PET-MAD-S 1.6 (machine-learned potential) predicts that Mg₃Au₄Al in I4/mmm, No. 139 has a GH of 28.64 GPa, a Young's modulus E in the Hill approximation of 77.90 GPa, an elastic stiffness c11 of 148.2 GPa, an elastic stiffness c12 of 46.67 GPa, an elastic stiffness c13 of 84.22 GPa and an elastic stiffness c33 of 107.5 GPa.
DFT-PBEsol predicts that CdHgSe₂ in R3m, No. 160 has a GH of 14.69 GPa, a Young's modulus E in the Hill approximation of 40.27 GPa, an elastic stiffness c11 of 76.64 GPa, an elastic stiffness c12 of 42.23 GPa, an elastic stiffness c13 of 37.07 GPa and an elastic stiffness c33 of 80.73 GPa.